First-principles data

With HSE06//r2SCAN+rVV10, we obtain for 4H-SiC(0001), with one H on each top Si atom, after adsorbing 3.1 HF per nm² (0.98 nm² surface cell) (remark: a rebuilt layer, which a real surface needn't reach; on the hexagonally stacked one of this polytype's two terraces; r2SCAN+rVV10 missed its lab check on level shifts) a shift of the vacuum level from the unmodified surface, relative to the potential deep in the slab of 0.16 eV.